Computed values

Formula & Space group & Theory & Formation energy from the elements [eV/atom] \\
\hline
AcPdSi3 & I4mm & r2SCAN & -0.68 \\